PdNi₂ in P3̄m1, +2% [0001] uniaxial strain by GGA-PBE -> computed band gap 0.00 eV
ordered CaSn₀.₅Ge₀.₅F₄ in P4mm, at a pressure of 4 GPa by r²SCAN+rVV10 -> change in cell volume -7.450 %